Calculated properties

When Ti6AgAu (Pm-3, #200) is calculated with HSE06 (remark: doubtful: it includes the strain energy of another functional's geometry), the heat of formation is -0.1 eV per atom.
When SrFeAl2 (P2_1/m, #11) is calculated with PBEsol, the heat of formation is -0.1 eV per atom.
We ran rVV10 on C6H18N8O6S2 (P-1, #2) and found that its heat of formation is -0.5 eV per atom.
We ran LDA on Sn3SeTe2 (I4/mmm) (remark: doubtful: it includes the strain energy of another functional's geometry) and found that its heat of formation is -0.3 eV per atom.
When InSc2Ni (P4/mmm) is calculated with r2SCAN, the heat of formation is -0.5 eV per atom.
When Fe2PtMnNi4 (P4/mmm) is calculated with mBEEF (remark: doubtful: it includes the strain energy of another functional's geometry), the heat of formation is -0.2 eV per atom.
We ran r2SCAN on Ge2ZnS2Te (P-3m1, #164) and found that its heat of formation is -0.2 eV per atom.
When V4Co5Sb5 (I-4, #82) is calculated with PBEsol, the heat of formation is -0.3 eV per atom.
When Co2Hf3Ge4 (C2/m, #12) is calculated with PET-OMat-S (machine-learned potential), the heat of formation is -0.5 eV per atom.
When Hf6GeAs2 (P3, #143) is calculated with MACE-MPA-0 (machine-learned potential), the heat of formation is -0.7 eV per atom.
We ran BEEF-vdW on SrO4 (P2/m, #10) (remark: doubtful: a missing or small moment may come from starting with too little spin, or none) and found that its heat of formation is -1.1 eV per atom.